crystal  space group  system  functional  remark  result
NiPtSi2  Pmn2_1  -  PBEsol  -  density of states within about 0.2 eV of the Fermi level 0.273 states/eV per atom
WMoSi4  Cmme  (110) surface, 3.9 Å film  rSCAN  -  density of states within about 0.2 eV of the Fermi level 0.554 states/eV per atom
Ni2CoFe  Pmmm  (1 1 0)-oriented surface, 8.0 Å film  PBE  -  density of states within about 0.2 eV of the Fermi level 0.886 states/eV per atom; spin polarisation near the Fermi level -64.95 %; largest spin moment on one atom 2.785 μB
Co  -  (111)-oriented film, about 8 Å thick  PBE  -  density of states within about 0.2 eV of the Fermi level 0.818 states/eV per atom; spin polarisation near the Fermi level -63.64 %; largest spin moment on one atom 1.742 μB
TaHfN2  P-6m2  (11-20)-oriented surface, 7.5 Å film  r²SCAN  -  density of states within about 0.2 eV of the Fermi level 0.471 states/eV per atom
Sn2ZnNi  P-3m1  (10-10)-oriented surface, 11.0 Å film  PBE  -  density of states within about 0.2 eV of the Fermi level 0.478 states/eV per atom
ZrTaCN  P4/mmm  -  PBE  -  density of states within about 0.2 eV of the Fermi level 0.321 states/eV per atom; mean Fermi velocity 8.887 10⁵ m/s
Ge3C  P63mc  -  PBEsol  -  density of states within about 0.2 eV of the Fermi level 0.171 states/eV per atom
InAgYNa  P4mm  (1 1 0)-oriented surface, 10.3 Å film  r²SCAN  -  density of states within about 0.2 eV of the Fermi level 0.560 states/eV per atom
TaHfSi2  R-3m  (11-20)-oriented surface, 5.5 Å film  PBEsol  -  density of states within about 0.2 eV of the Fermi level 0.686 states/eV per atom
AgCuAl  P3m1  (11-20) surface, 4.2 Å film  PBEsol  -  density of states within about 0.2 eV of the Fermi level 0.544 states/eV per atom
Au4Cr  I4/m  (1 1 0)-oriented surface, 4.6 Å film  RPBE  -  density of states within about 0.2 eV of the Fermi level 0.434 states/eV per atom; spin polarisation near the Fermi level 37.12 %; largest spin moment on one atom 3.839 μB
Rh2Ir  P-3m1  -  PBE  -  density of states within about 0.2 eV of the Fermi level 1.233 states/eV per atom
Al2AsSb  Cm  (0 1 0)-oriented surface, 13.2 Å film  PBEsol  -  density of states within about 0.2 eV of the Fermi level 0.433 states/eV per atom
LiB2C4  Amm2  -  PBEsol  -  density of states within about 0.2 eV of the Fermi level 0.224 states/eV per atom
hcp Ru  -  (10-10)-oriented surface, 7.1 Å film  PBE  -  density of states within about 0.2 eV of the Fermi level 1.476 states/eV per atom
TiGeSi  F222  -  LDA  -  density of states within about 0.2 eV of the Fermi level 0.370 states/eV per atom
Li2Pt  P6/mmm  (11-20) surface, 12.5 Å film  PBE+SOC  -  density of states within about 0.2 eV of the Fermi level 0.303 states/eV per atom
NiPtCoRu  P4mm  (1 1 0)-oriented surface, 5.6 Å film  PBEsol  -  density of states within about 0.2 eV of the Fermi level 1.473 states/eV per atom; spin polarisation near the Fermi level -11.79 %; largest spin moment on one atom 1.477 μB
BiRuY  F-43m  (1 1 0)-oriented surface, 9.4 Å film  PBE  -  density of states within about 0.2 eV of the Fermi level 1.074 states/eV per atom
NiPdGe2  P2_1/m  -  PBE  -  density of states within about 0.2 eV of the Fermi level 0.351 states/eV per atom
ScYAs2  P4/mmm  (1 1 0)-oriented surface, 11.2 Å film  PBE+SOC  -  density of states within about 0.2 eV of the Fermi level 0.090 states/eV per atom
bcc In  -  (1 1 1)-oriented surface, 6.6 Å film  WC  doubtful  density of states within about 0.2 eV of the Fermi level 0.553 states/eV per atom
Bi2Sn2Ni3  C2/m  (1 1 0)-oriented surface, 7.7 Å film  PBEsol  -  density of states within about 0.2 eV of the Fermi level 0.494 states/eV per atom